r²SCAN gives Mg2ZnF6 (P42/mnm) (temperature: 300) a phonon thermal conductivity κ_ph in the direction where it is highest, from the Boltzmann equation with r2SCAN at 300 K of 10.56 W/m-K, a direction-averaged phonon thermal conductivity of the isotopically pure crystal at 300 K from the Boltzmann transport equation with r2SCAN of 9.66 W/m-K, a four-phonon scattering fraction for heat-carrying modes at 300 K from the Boltzmann transport equation with r2SCAN of 7 % and a phonon mean free path at 50% cumulative lattice thermal conductivity at 300 K (BTE, r2SCAN) of 22.0 nm.

r2SCAN+rVV10 gives PbBi2S4 (Pnma) (temperature: 300) a phonon thermal conductivity κ_ph in the direction where it is highest, from the Boltzmann equation with r2SCAN at 300 K of 0.93 W/m-K, a direction-averaged phonon thermal conductivity of the isotopically pure crystal at 300 K from the Boltzmann transport equation with r2SCAN of 0.67 W/m-K, a four-phonon scattering fraction for heat-carrying modes at 300 K from the Boltzmann transport equation with r2SCAN of 24 % and a phonon mean free path at 50% cumulative lattice thermal conductivity at 300 K (BTE, r2SCAN) of 3.1 nm.

r²SCAN gives CaNb2O4 (Pbcm) (temperature: 300) a phonon thermal conductivity κ_ph in the direction where it is highest, from the Boltzmann equation with r2SCAN at 300 K of 33.33 W/m-K, a direction-averaged phonon thermal conductivity of the isotopically pure crystal at 300 K from the Boltzmann transport equation with r2SCAN of 25.52 W/m-K, a four-phonon scattering fraction for heat-carrying modes at 300 K from the Boltzmann transport equation with r2SCAN of 3 % and a phonon mean free path at 50% cumulative lattice thermal conductivity at 300 K (BTE, r2SCAN) of 61.3 nm.

r²SCAN gives YZn3N3 (P63/mmc) (temperature: 300) a phonon thermal conductivity κ_ph in the direction where it is highest, from the Boltzmann equation with r2SCAN at 300 K of 7.17 W/m-K, a direction-averaged phonon thermal conductivity of the isotopically pure crystal at 300 K from the Boltzmann transport equation with r2SCAN of 6.73 W/m-K, a four-phonon scattering fraction for heat-carrying modes at 300 K from the Boltzmann transport equation with r2SCAN of 9 % and a phonon mean free path at 50% cumulative lattice thermal conductivity at 300 K (BTE, r2SCAN) of 12.6 nm.

r²SCAN gives LiRhGeO4 (Imma) a phonon thermal conductivity κ_ph in the direction where it is highest, from the Boltzmann equation with r2SCAN at 300 K of 29.48 W/m-K, a phonon mean free path at 50% cumulative lattice thermal conductivity at 300 K (BTE, r2SCAN) of 138.5 nm, a direction-averaged phonon thermal conductivity of the isotopically pure crystal at 300 K from the Boltzmann transport equation with r2SCAN of 29.47 W/m-K and a four-phonon scattering fraction for heat-carrying modes at 300 K from the Boltzmann transport equation with r2SCAN of 3 %.

r²SCAN gives BeRh2O4 (Fd-3m) (temperature: 300, grain: 20) a phonon thermal conductivity κ_ph in the direction where it is highest, from the Boltzmann equation with r2SCAN at 300 K of 33.97 W/m-K, a direction-averaged phonon thermal conductivity of the isotopically pure crystal at 300 K from the Boltzmann transport equation with r2SCAN of 34.01 W/m-K, a four-phonon scattering fraction for heat-carrying modes at 300 K from the Boltzmann transport equation with r2SCAN of 2 % and a phonon mean free path at 50% cumulative lattice thermal conductivity at 300 K (BTE, r2SCAN) of 72.0 nm.

r2SCAN+rVV10 gives LaSeBr (Pnma) (temperature: 300) a phonon thermal conductivity κ_ph in the direction where it is highest, from the Boltzmann equation with r2SCAN at 300 K of 0.74 W/m-K, a lowest principal lattice thermal conductivity at 300 K from the phonon Boltzmann equation with r2SCAN force constants of 0.68 W/m-K, a ratio of maximum to minimum directional lattice thermal conductivity at 300 K from the Boltzmann transport equation with the r2SCAN functional of 1.10, a direction-averaged phonon thermal conductivity of the isotopically pure crystal at 300 K from the Boltzmann transport equation with r2SCAN of 0.71 W/m-K, a mean relative phonon linewidth at 300 K (dispersion-corrected r2SCAN) of 5.6 % and a relative coherence contribution to the lattice thermal conductivity at 300 K (dispersion-corrected r2SCAN) of 29 %.

r²SCAN gives Ba3Ga2N4 (Pnna) (temperature: 300) a phonon thermal conductivity κ_ph in the direction where it is highest, from the Boltzmann equation with r2SCAN at 300 K of 3.06 W/m-K, a direction-averaged phonon thermal conductivity of the isotopically pure crystal at 300 K from the Boltzmann transport equation with r2SCAN of 2.01 W/m-K, a four-phonon scattering fraction for heat-carrying modes at 300 K from the Boltzmann transport equation with r2SCAN of 7 % and a phonon mean free path at 50% cumulative lattice thermal conductivity at 300 K (BTE, r2SCAN) of 7.4 nm.